When Mn₄ZnO₈ [C2/m, No. 12] (under biaxial strain of +0.8% in the (001) plane) is calculated with PBE, the longest O–neighbour distance in the first coordination sphere is 2.199 Å and the εzz (z normal to the (001) plane) is -0.591 %. When PtPd2Ni5Si8 [Pm] (-4.5% biaxial strain in the (100) plane) is calculated with PBEsol, the longest Pt–neighbour distance in the first coordination sphere is 2.880 Å and the εzz (z normal to the (100) plane) is 5.364 %. When CdZnAl4O8 [F-43m] (+4.5% uniaxial strain along [110]) is calculated with PBE, the density ρ is 4.663 g/cm3, the avg. NN distance rNN is 1.942 Å, the min. O–1NN distance is 1.908 Å, the longest O–neighbour distance in the first coordination sphere is 2.114 Å and the mean transverse strain ε_trans is -1.339 %. We ran r2SCAN on Sn₄Ge₅C [R3m, No. 160] (remark: doubtful: it includes the strain energy of another functional's geometry) and found that its ΔEf is 0.4 eV per atom.